First-principles data

compound, symmetry, system, functional, remark, result
monoclinic hafnium dioxide, P2_1/c, "La-for-Hf substitution next to the H interstitial, charge +1, spin 1/2, about C1 symmetry, nucleus: H with 1 O at 0.98 Å, 1 Hf at 2.33 Å and 1 La at 2.85 Å, part of the defect, 3.95 Å from the atom with the most spin", r²SCAN on HSE06 geometries, -, isotropic ¹H hyperfine coupling a -0.05 MHz; axial ¹H hyperfine coupling b (A∥ = a + 2b) 0.82 MHz; net spin on the atom (in its Voronoi cell) 0.000 electrons
c-elemental silicon, -, "C interstitial next to the H interstitial, charge 0, spin 1/2, about C1 symmetry, nucleus: H with 1 C at 1.10 Å, part of the defect, 2.33 Å from the atom with the most spin", PBEsol on HSE06 geometries, -, isotropic ¹H hyperfine coupling a -0.72 MHz; axial ¹H hyperfine coupling b (A∥ = a + 2b) 0.96 MHz; net spin on the atom (in its Voronoi cell) 0.003 electrons
4H-carborundum, P6_3mc, "vacancy on the Si sublattice next to the H interstitial, 4H polytype, charge 0, spin 3/2, on the hexagonal site of Si, about C3v symmetry, nucleus: H with 1 C at 1.11 Å, part of the defect, 2.54 Å from the atom with the most spin", DD-PBE0 on HSE06 geometries, a state with opposed spins is lower; not HSE06's ground state, isotropic ¹H hyperfine coupling a 4.01 MHz; axial ¹H hyperfine coupling b (A∥ = a + 2b) 2.68 MHz; net spin on the atom (in its Voronoi cell) 0.095 electrons
beta-trisilicon tetranitride, -, "C-for-Si substitution next to the H interstitial, charge 0, spin 1/2, about Cs symmetry, nucleus: H with 1 N at 1.00 Å, part of the defect, 1.88 Å from the atom with the most spin", HSE06, this charge is never the stable one, isotropic ¹H hyperfine coupling a 0.52 MHz; axial ¹H hyperfine coupling b (A∥ = a + 2b) 8.30 MHz; net spin on the atom (in its Voronoi cell) 0.016 electrons; net p spin on the atom (in its PAW sphere) 0.001 electrons